DFT results

r2SCAN meta-GGA predicts that ordered Ba2Sb0.25P0.75 (Amm2, no. 38) has a density of 4.798 g/cm³, a mean distance to the nearest neighbour of 3.332 Å, a lattice constant a of 7.114 Å, a lattice constant b of 7.103 Å, a lattice constant c of 17.99 Å and a mean distance from Sb to its 9 nearest neighbours of 3.597 Å.
r2SCAN meta-GGA predicts that Hf2MnFeRu4 (I4/mmm) has a density of 11.97 g/cm³, a mean distance to the nearest neighbour of 2.699 Å, a lattice constant a of 6.173 Å, a lattice constant c of 6.351 Å and a mean distance from the Hf site to its 8 nearest neighbours of 2.699 Å.
r2SCAN meta-GGA gives AgPtMo5Nb (Pmm2, no. 25) a density of 11.41 g/cm³, a mean distance to the nearest neighbour of 2.559 Å, a lattice constant a of 5.022 Å, a lattice constant b of 5.035 Å, a lattice constant c of 5.039 Å and a mean distance from the Ag site to its 12 nearest neighbours of 2.821 Å.
HSE06 hybrid DFT gives Zn4Pb2S5Se (R3m, no. 160) a density of 5.108 g/cm³, a mean distance to the nearest neighbour of 2.449 Å, a lattice constant a of 3.955 Å, a lattice constant c of 65.88 Å and a mean distance from the Pb site to its 4 nearest neighbours of 2.857 Å.
r2SCAN meta-GGA predicts that Al2LaSb (P4/mmm, no. 123) has a density of 5.416 g/cm³, a mean distance to the nearest neighbour of 3.240 Å, a lattice constant a of 4.582 Å, a lattice constant c of 4.595 Å and a mean distance from the Al site to its 12 nearest neighbours of 3.243 Å.
GGA-PBEsol gives Au2HgSnSSe3 (Cm) a density of 7.909 g/cm³, a lattice constant a of 8.461 Å, a lattice constant b of 8.391 Å, a lattice constant c of 7.166 Å, a β of the conventional cell of 125.8 ° and a mean distance from the Au site to its 4 nearest neighbours of 2.584 Å.
GGA-PBEsol predicts that Au2SiSb (R3m) has a density of 11.12 g/cm³, a mean distance to the nearest neighbour of 2.660 Å, a lattice constant a of 3.809 Å, a lattice constant c of 19.39 Å and a mean distance from the Si site to its 6 nearest neighbours of 2.598 Å.
r2SCAN meta-GGA predicts that Sr3AsIBr2 (P4/mmm) has a density of 4.034 g/cm³, a mean distance to the nearest neighbour of 3.125 Å, a lattice constant a of 6.428 Å, a lattice constant c of 6.221 Å and a mean distance from the I site to its 4 nearest neighbours of 3.214 Å.